Simulation summary

trigonal KP₂RbZn₂ (#164) by r²SCAN+rVV10 → ab-plane hole mass 0.31 m0, m_h* along c 8.5 m0
La5CoAg (C2/c) by r²SCAN → Fermi-level DOS projected onto La 5d orbitals (per eV per La atom) 0.87, Fermi-level DOS projected onto La 4f orbitals (per eV per La atom) 0.093, Fermi-level DOS projected onto Co 3d orbitals (per eV per Co atom) 0.41, Fermi-level DOS projected onto Ag 4d orbitals (per eV per Ag atom) 0.056
triclinic Ag₂CaF₈Zn (#2) by r²SCAN → computed E_g^dir 1.13 eV
monoclinic CePuS₄Tl₂ (#10) by r²SCAN+rVV10 shifted to the HSE06 gap → computed blueshift of the absorption onset from the bandgap 0.14 eV, photon energy hν at the 10 per micron onset of direct absorption 4.36 eV, α at 589 nm (direct transitions only) 0.00 per μm, maximum theoretical PV efficiency for a 0.5-micrometer-thick absorber (direct absorption only) 5.6 %
monoclinic C₈H₈O₃ (#9) by HSE → computed bandgap energy 4.20 eV
orthorhombic CuLaO₃ (#57) by r²SCAN → single-crystal elastic constant C11 160 GPa, single-crystal elastic constant C12 88.1 GPa, single-crystal elastic constant C13 92.4 GPa, single-crystal elastic constant C22 202 GPa, single-crystal elastic constant C23 79.9 GPa, single-crystal elastic constant C33 295 GPa
C6H6N2O (P21/c) by r²SCAN+rVV10 → energy above the ground-state hull 181 meV atom⁻¹, cohesive energy 5.03 eV/atom, calculated density 1.47 g/cm^3
Ba3Fe2Ga2Al2O12 (P21) by r²SCAN+U shifted to the HSE06 gap → refractive index at 589 nm for light polarized along b 1.78, principal index of refraction at λ = 589 nm with vibration direction 11° from c 1.80, RI at 589 nm (vibration direction 40° from a) 1.80